Simulation summary

Compound & Space group & experiment & Method & Remark & Heat of formation [eV/atom] \\
\hline
SbTaP2I2 & P-6m2 & - & rev-vdW-DF2 & doubtful: it includes the strain energy of another functional's geometry & -0.2 \\
TiCoPtAl & P4mm & - & DFT-PBEsol & - & -0.7 \\
RuCo$_{2}$NiSi$_{8}$ & Pmmm & - & DFT-PBEsol & - & -0.5 \\
La2HfN2S2 & P-6m2 & - & DFT-PBEsol & doubtful: it includes the strain energy of another functional's geometry & -1.6 \\
MoSiC2 & P3m1 & - & DFT-PBEsol & doubtful: it includes the strain energy of another functional's geometry & 0.2 \\
In$_{3}$GaS$_{4}$ & P3m1 & - & PET-OMat-S+D3(BJ) (machine-learned potential) & - & -0.6 \\
CdHgS$_{2}$ & P$\bar{4}$m2 & - & PET-OMat-S (machine-learned potential) & - & -0.4 \\
Nb$_{2}$MoVS$_{8}$ & Pm & - & revTPSS & doubtful: it includes the strain energy of another functional's geometry & -0.7 \\
CuZr & Cm & - & PET-OMat-S (machine-learned potential) & - & -0.1 \\
Sn$_{2}$GeSiO$_{8}$ & I$\bar{4}$ & - & revTPSS & doubtful: it includes the strain energy of another functional's geometry & -1.9 \\
HgInSSe & P$\bar{6}$m2 & - & PBE+D3(BJ) & - & -0.2 \\
SrCaZrTiO6 & P-421m & - & MACE-MPA-0 (machine-learned potential) & - & -3.3 \\
PbSe & Cmcm & PbSe (Fm-3m): formation enthalpy = -102.9 kJ/mol (298 K) & r²SCAN+rVV10+SOC & - & -0.5 \\
PrNiP$_{4}$ & Pbam & - & DFT-PBE & - & -0.5 \\
AgPd2AuGe2 & P3m1 & - & DFT (LDA) & doubtful: it includes the strain energy of another functional's geometry & -0.1 \\
TaNbN$_{2}$ & P3m1 & - & SCAN & doubtful: it includes the strain energy of another functional's geometry & -0.9 \\
Sn$_{3}$C$_{2}$Ge & P3m1 & - & DFT-PBE & - & 0.7 \\
InB$_{7}$N$_{8}$ & Imm2 & - & DFT (LDA) & - & -0.7 \\
W$_{3}$ZrSi$_{5}$ & Cm & - & DFT-r2SCAN & - & -0.2 \\
Pb2TiSnO6 & P4/mmm & - & DFT-r2SCAN & doubtful: it includes the strain energy of another functional's geometry & -2.1 \\
LiLa$_{3}$MnO$_{7}$ & P2$_{1}$/m & - & PBE+U & - & -3.2 \\
Lu3In2P5 & C2/m & - & SevenNet-l3i5 (machine-learned potential) & - & -0.9 \\
PbAl$_{2}$HfO$_{6}$ & Imm2 & - & DFT-PBEsol & doubtful: it includes the strain energy of another functional's geometry & -2.6 \\
NbWN2Br2 & Cm & - & PBE+D3(BJ) & - & -0.4 \\